When tetrakis(dimethylamido)hafnium adsorbed on a full inhibitor layer of acetylacetone (enol) (bound by Hacac → C5H7O2* + ½ H2; 2.5 per nm²) on clean Ru(0001) (at a gas pressure of 10 Pa, in a 1.57 nm² simulation cell) is calculated with transition-state theory on optB88-vdW//r²SCAN+rVV10 (remark: not checked against measurements; with estimated vibrations), the log10 θ_mol,eq (fractional, non-reactive) at 250 °C is -4.9.

When HfI4 adsorbed on a full inhibitor layer of butanethiol (bound by BuSH → C4H9S* + ½ H2; 6.1 per nm²) on bare Cu(111) (1.48 nm² cell, gas at 10 Pa) is calculated with transition-state theory on rev-vdW-DF2//r²SCAN+rVV10 (remark: not checked against measurements; with estimated vibrations), the log10 θ_mol,eq (fractional, non-reactive) at 250 °C is -11.3.

We ran transition-state theory on optB88-vdW//r²SCAN+rVV10 on (dimethylamino)trimethylsilane adsorbed on dehydrated amorphous SiO2 with 1.4 free OH groups per nm² and strained, exposed Si atoms (at a gas pressure of 10 Pa, in a 1.45 nm² simulation cell) (remark: not checked against measurements; one patch of a glass that a learned potential made; the slab has a lower form) and found that its log10 θ_mol,eq (fractional, non-reactive) at 250 °C is 0.0.

When MoCl5 adsorbed on a full inhibitor layer of pinacolborane (bound by HBpin + H* → BC6H12O2* + H2; 1.7 per nm²) on a-Si3N4 with an areal density of 4.3 per nm² for NH2 and 4.3 per nm² for NH (at a gas pressure of 10 Pa, in a 1.16 nm² simulation cell) is calculated with transition-state theory on optB88-vdW//r²SCAN+rVV10 (remark: not checked against measurements; one patch of a glass that a learned potential made; the slab has a lower form; with estimated vibrations), the log10 θ_mol,eq (fractional, non-reactive) at 400 °C is -5.3.

When Mo(CO)6 adsorbed on a full inhibitor layer of iodoethane (bound by EtI + H* → C2H5* + HI; 4.5 per nm²), less one molecule per cell, on amorphous Al2O3 surface with an OH density of 7.2 nm⁻² (at a gas pressure of 10 Pa, in a 1.11 nm² simulation cell) is calculated with transition-state theory on optB88-vdW//r²SCAN+rVV10 (remark: not checked against measurements; one patch of a glass that a learned potential made; the slab has a lower form; with estimated vibrations), the log10 θ_mol,eq (fractional, non-reactive) at 250 °C is -6.2.

When MoCl5 adsorbed on a full inhibitor layer of butylphosphonic acid (bound by BuPO3H2 + OH* → PC4H10O3* + H2O; 3.4 per nm²), less one molecule per cell, on amorphous TiO2 surface with an OH density of 4.1 nm⁻² (at a gas pressure of 10 Pa, in a 1.46 nm² simulation cell) is calculated with transition-state theory on HSE06-D3(BJ)//r²SCAN+rVV10 (remark: not checked against measurements; one patch of a glass that a learned potential made; the reference layer relaxed to a lower form; with estimated vibrations), the log10 θ_mol,eq (fractional, non-reactive) at 400 °C is -5.4.

When tricarbonyl(cycloheptatriene)molybdenum adsorbed on amorphous MoO3 with 4.1 OH per nm² (a model of molybdenum's native oxide) (1.46 nm² cell, gas at 10 Pa) is calculated with transition-state theory on r²SCAN+rVV10 (remark: not checked against measurements; an electron probably moves on adsorption; one patch of a glass that a learned potential made), the log10 θ_mol,eq (fractional, non-reactive) at 250 °C is -4.0.

When aniline adsorbed on TiN(111):F (one F in each N site of the next layer to grow) (at a gas pressure of 10 Pa, in a 0.93 nm² simulation cell) is calculated with transition-state theory on optB88-vdW//r²SCAN+rVV10 (remark: not checked against measurements), the log10 θ_mol,eq (fractional, non-reactive) at 250 °C is -7.0.

When tetrakis(dimethylamido)hafnium adsorbed on a full inhibitor layer of HCOOH (bound by HCOOH → CHO2* + ½ H2; 7.4 per nm²), less one molecule per cell, on clean W(110) (at a gas pressure of 10 Pa, in a 1.48 nm² simulation cell) is calculated with transition-state theory on rev-vdW-DF2//r²SCAN+rVV10 (remark: not checked against measurements; a better pose may have been missed; with estimated vibrations), the log10 θ_mol,eq (fractional, non-reactive) at 250 °C is -9.0.

We ran transition-state theory on optB88-vdW//r²SCAN+rVV10 on MoO2Br2 adsorbed on hydroxylated monoclinic ZrO2(-111), with 4.5 bridging OH per nm² (1.33 nm² cell, gas at 10 Pa) (remark: not checked against measurements; includes a rearrangement of the surface; the adsorbed molecule has a nearly broken bond) and found that its log10 θ_mol,eq (fractional, non-reactive) at 250 °C is 0.0.

When MoOCl4 adsorbed on AlN(0001) with 0.75 ML NH2 + 0.25 ML NH3 on the surface Al atoms (at a gas pressure of 10 Pa, in a 1.00 nm² simulation cell) is calculated with transition-state theory on HSE06-D3(BJ)//r²SCAN+rVV10 (remark: not checked against measurements; an electron probably moves on adsorption; its electronic state is in doubt; the adsorbed molecule is an ion; the polar slab has an unscreened field), the log10 θ_mol,eq (fractional, non-reactive) at 250 °C is -6.4.

We ran transition-state theory on ωB97M-V//r²SCAN+rVV10 on H2O adsorbed on a full inhibitor layer of butanethiol (bound by BuSH + OH* → C4H9S* + H2O; 5.6 per nm²) on Cu native-oxide surrogate, Cu2O(100) with 5.6 bridging OH per square nanometer (at a gas pressure of 10 Pa, in a 1.43 nm² simulation cell) (remark: r2SCAN+rVV10 missed its lab check on layers' densities and losses) and found that its log10 θ_mol,eq (fractional, non-reactive) at 250 °C is -8.0.

When (cyclopentadienyl)tris(dimethylamido)hafnium adsorbed on a full inhibitor layer of iodoethane (bound by EtI → C2H5* + I*; 1.7 per nm²) on amorphous HfO2 surface with an OH density of 6.7 nm⁻² (at a gas pressure of 10 Pa, in a 1.19 nm² simulation cell) is calculated with transition-state theory on ωB97M-V//r²SCAN+rVV10 (remark: not checked against measurements; one patch of a glass that a learned potential made; with estimated vibrations), the log10 θ_mol,eq (fractional, non-reactive) at 250 °C is -5.3.

We ran transition-state theory on rev-vdW-DF2//r²SCAN+rVV10 on butanoic acid adsorbed on clean Mo(110) (at a gas pressure of 10 Pa, in a 1.12 nm² simulation cell) (remark: this method missed its lab check on desorption) and found that its log10 θ_mol,eq (fractional, non-reactive) at 250 °C is 0.0.